DFT results

Calculations on Pb4CdTe5 (I4/mmm) (+2% biaxial strain in the (001) plane) with PBEsol yield a volume per atom of 33.4 Å^3/atom.